Calculated properties

formula, space group, case, experiment, theory, remark, energy of formation [eV/atom]
monoclinic HfO2, P21/c, -, "formation enthalpy -1144.7 kJ/mol (monoclinic, 298 K)", DFT (r2SCAN), doubtful: it includes the strain energy of another functional's geometry, -3.93
S4SnTi, P2/m, "2D slab, 1-layer-thick film", -, PET-OMAD-S (machine-learned potential), doubtful: it includes the strain energy of another functional's geometry, -0.82
BaC2N2S2, C2/c, -, -, SCAN, doubtful: it includes the strain energy of another functional's geometry, -0.64
AsIn3Sb2, P-3m1, -, -, MACE-MPA-0 (machine-learned potential), -, -0.01
SnGeTeSe, -, sheet, -, DFT (PBEsol), -, -0.13
Mo3S4Se4W, R3m, "2D slab, 1-layer-thick film", -, MACE-MPA-0+D3(BJ) (machine-learned potential), -, -0.72
As6BiMg12P, R-3m, -, -, SCAN, doubtful: it includes the strain energy of another functional's geometry, -0.50
NbO4Y, P2_1/c, -, -, SevenNet-0+D3(BJ) (machine-learned potential), -, -3.07